Simulation summary

At the diffusion Monte Carlo on cohesion (with LDA's fixed nodes) level, ZrS3 in P21/m shows an atomisation energy per atom calculated with diffusion QMC of 5.18 eV/atom.
According to r2SCAN, NaPrTe<sub>2</sub> in Fd-3m, No. 227 has a formation energy of -1.60 eV/atom.
According to HSE06, Cs2OsO4F2 in Imm2 has a theoretical minimum direct energy gap of 3.77 eV.
At the r2SCAN level, Co<sub>3</sub>ZnSn<sub>2</sub> in P6/mmm, No. 191 shows a formation energy of 0.09 eV/atom.